DFT results

a-SiO2/largely crystalline HfO2 with a mixed ZrO_x–GeO_x layer (75% Zr, 25% Ge) / r²SCAN with HSE06's opening (remark: a learned potential made the glass) / computed slab band gap 5.049 eV
P21/c La2Si2O7(011) on Amm2 BaTiO3(010) / r²SCAN+rVV10 / interfacial work of separation 0.99 J/m^2 / shortest film–substrate distance 2.24 Å / interface dipole barrier -0.58 eV
PbSnO3–SrHfxTi1−xO3 (x = 0.25) heterointerface, coherently strained to (001)-oriented SrHf0.25Ti0.75O3 / a dielectric-dependent hybrid with spin–orbit coupling (remark: this method failed a lab check: barrier for electrons) / conduction band offset of SrHf0.25Ti0.75O3 with respect to PbSnO3 -0.093 eV
ZrPd3/Ga2AsP(110) interface / r²SCAN with HSE06 band edges (remark: this method failed its lab check) / n-type SBH 1.05 eV / p-type SBH 0.76 eV
β-YF3-type YF3(001) with a Sc(0001) overlayer / r²SCAN+rVV10 (remark: this method failed a lab check: a work of adhesion's change between two substrates) / interfacial work of separation 1.21 J/m^2 / min(W_sep, 2γ_metal) 1.21 J/m^2 / equilibrium wetting angle θeq 101 °
TiO2(101) (anatase type) with a V(110) overlayer / r²SCAN+rVV10 / film–substrate separation 1.35 Å
Ba3As2O8(0001) (R-3m)/CaSnF6(01-12) (R-3) heterojunction / r²SCAN+rVV10 with HSE06 band edges / valence band offset of Ba3As2O8 with respect to CaSnF6 2.92 eV / conduction band offset of Ba3As2O8 with respect to CaSnF6 1.22 eV
Si1−xGex (x = 0.53125)–Si1−xSnx (x = 0.125) heterointerface, coherently strained to (001)-oriented Si0.25Ge0.75 / HSE06 with spin–orbit coupling / conduction band offset of Si0.875Sn0.125 with respect to Si0.46875Ge0.53125 -0.179 eV / valence band offset of Si0.46875Ge0.53125 with respect to Si0.875Sn0.125 0.111 eV / computed band gap of Si0.46875Ge0.53125 0.836 eV / computed band gap of Si0.875Sn0.125 0.768 eV